Computed values

| compound | space group | case | theory | remark | result |
|---|---|---|---|---|---|
| adsorbate-free In₀.₅Ga₀.₅As(110) | - | etch step HF(g) → F (on 1 In) + H (on 1 As) (HF splitting its H-F bond, starting over In and As), simulation cell of 1.46 nm² | transition-state theory on r2SCAN+rVV10 | not checked against measurements; the alloy is an ordered stand-in | base-10 logarithm of the first-order rate constant in s⁻¹ for reaction of the adsorbed reactant at 25 °C 8.2; base-10 logarithm of the first-order rate constant in s⁻¹ for reaction of the adsorbed reactant at 250 °C 10.0; base-10 logarithm of the first-order rate constant in s⁻¹ for reaction of the adsorbed reactant at 600 °C 11.0 |
| a-InGaZnO₄ (low density, 4.75 g/cc) | - | In atom (neighbours O at 2.02, 2.09, 2.10 and 2.16 Å; nearest metal In at 3.23 Å; 2.33 Å from the defect) at an O vacancy (charge +1; the missing O was bonded to 3 In and 1 Ga; nearest metals In at 2.0 Å, In at 2.3 Å, In at 2.5 Å, Ga at 2.7 Å and Zn at 3.5 Å) | LAK on r2SCAN geometries | a learned potential made the glass; this form is never the stable one in HSE06 | l = 0 component of the spin population in the atom's PAW augmentation sphere 0.016 electrons; np↑ − np↓ within the atomic PAW sphere 0.013 electrons; d contribution to the atomic spin moment inside the PAW sphere 0.007 electrons |
| amorphous mixed oxide of indium, gallium and zinc in the atomic proportions 5:1:6 | - | O atom (bonded to 2 In and 1 Zn; 2.63 Å from the defect) at interstitial H (charge +1; as a hydroxyl; nearest metals In at 2.6 Å, In at 2.6 Å, In at 2.7 Å, In at 2.8 Å and Zn at 3.5 Å) | LAK on r2SCAN geometries | such values missed their lab check; a learned potential made the glass; includes a lasting rearrangement of the glass; the sign means little, as η is near 1 | oxygen-17 quadrupolar coupling C_Q -4.82 MHz |
| gaseous WOCl4 | - | name: tetrachlorooxotungsten | binary-encounter-Bethe (BEB) theory on Hartree-Fock orbitals with an ωB97M-V threshold | not checked against measurements; Hartree-Fock's electronic state may differ from DFT's | peak total electron-impact ionisation cross-section 16.1 Å²; electron kinetic energy at the ionisation cross-section peak (E_peak) 78 eV |
| amorphous In-Ga-Zn oxide (In:Ga:Zn = 1:4:1) | - | O atom (bonded to 1 In, 2 Ga and 1 Zn at 1.89 to 2.43 Å), defect-free, quenched sample 2 | LAK on r2SCAN geometries | such values missed their lab check; a learned potential made the glass | oxygen-17 quadrupolar coupling C_Q 4.93 MHz |
| LuAg₄ | I4/m | r2SCAN-relaxed structure | r2SCAN + Boltzmann transport with a constant relaxation time | this method missed its lab check on Hall coefficients for a constant mean free path; a component's sign depends on the scattering that is assumed | ordinary Hall coefficient for B ∥ a and ωcτ ≪ 1 at 295 K (RH < 0 for electrons) 1.08 ×10⁻¹⁰ m³/C; ordinary part of the weak-field Hall coefficient at 295 K for H//c (RH < 0 if electron-like) -1.09 ×10⁻¹⁰ m³/C; orientation-averaged normal Hall coefficient at 295 K (low field, negative for n-type conduction) 0.359 ×10⁻¹⁰ m³/C |
| free-standing (11-20)-cut membrane of corundum-structured Al₂O₃ (R-3c) comprising 6 cationic layers | - | indexing cell 4.8 Å × 4.8 Å × 13.0 Å, H₂O uptake of 1 per 36 Å² per side | one-shot HSE06 on r2SCAN+rVV10 orbitals and geometries | not checked against measurements | total energy referenced to the bulk alpha phase (corundum structure, R-3c) and isolated H₂O molecules (T = 0 K) 214.1 meV per cation |
| clean Ru(0001) versus OH/NH-terminated β-Si₃N₄(0001) (6.0 and 6.0 nm⁻², respectively) | - | initial uptake of tricarbonyl(trimethylenemethane)ruthenium after the inhibitor acetylacetone (enol) (100 Pa; a layer with a one-molecule gap in each cell wherever it stays), under 10 Pa of precursor | transition-state theory on optB88-vdW//r2SCAN+rVV10 (no better than guessing on published processes) | r2SCAN+rVV10 missed its lab check on sticking probabilities; first steps on ideal surfaces, not a film's selectivity; the limits are for a further step that takes 1 s or no time; the slab has a lower form; this approach missed its lab check on selectivity; uptake on Ru(0001) is rough; uptake on hydroxylated Si3N4 may be too low | lower bound on log₁₀(r_Ru(0001)/r_Si₃N₄) for hydroxylated Si₃N₄ at 250 °C 10.8; lower bound on log₁₀(r_Ru(0001)/r_Si₃N₄) for hydroxylated Si₃N₄ at 350 °C 9.1; upper bound on log10 of the Ru(0001):hydroxylated Si₃N₄ uptake-rate ratio at 250 °C 12.0; upper bound on log10 of the Ru(0001):hydroxylated Si₃N₄ uptake-rate ratio at 350 °C 11.3 |
| unsupported 4-cation-layer ZrO₂ (110) slab cleaved from the centrosymmetric orthorhombic Pbcn phase | - | pristine surface, indexed using lattice parameters 5.0, 5.6 and 5.2 Å | r2SCAN on r2SCAN+rVV10 geometries | not checked against measurements; the Pbcn crystal isn't quite a minimum; it may have no barrier to the lower form; only metastable | surface energy per unit area (mean of both faces) 1.48 J m-2; ΔE vs. bulk monoclinic (P21/c) 578.2 meV per cation; magnitude of the vacuum-level step across the film 0.00 eV |
| amorphous SiO2 with 4.1 OH per nm² | - | reaction Mo(cht)(CO)3 → Mo(cht)(CO)2* + CO (Mo(cht)(CO)3 = tricarbonyl(cycloheptatriene)molybdenum) at a full inhibitor layer of (dimethylamino)trimethylsilane (bound by SiMe3(NMe2) + H* → SiC3H9* + C2H7N; 2.8 per nm²), 1.45 nm² cell | ωB97M-V//r2SCAN+rVV10 | not checked against measurements; one patch of a glass that a learned potential made; the slab has a lower form | overall energy change of reaction from isolated reactants to isolated products 1.05 eV |
| amorphous gallium zinc oxide with an atomic Ga:Zn ratio of 2:1 | - | O atom (neighbours Ga at 1.84 Å (which has 4 O), Zn at 1.91 Å (4 O), Zn at 1.99 Å (5 O); 2.96 Å from the defect) at an O vacancy holding one H (charge 0; as H on metal; the missing O was bonded to 3 Ga; nearest metals Ga at 1.5 Å, Ga at 2.0 Å, Ga at 2.7 Å, Zn at 2.8 Å and Zn at 3.4 Å) | r2SCAN | a learned potential made the glass; this form is never the stable one in HSE06 | l = 0 component of the spin population in the atom's PAW augmentation sphere 0.007 electrons; np↑ − np↓ within the atomic PAW sphere 0.081 electrons |
| initially bare Si(100), with buckled dimers (p(2×2)), after adsorbing 3.4 Br per nm² | - | reaction Br(g) → Br(surface), 1.18 nm² cell | HSE06//r2SCAN+rVV10 | r2SCAN+rVV10 missed its lab check on metals | mean reaction energy between zero coverage and this coverage -3.43 eV |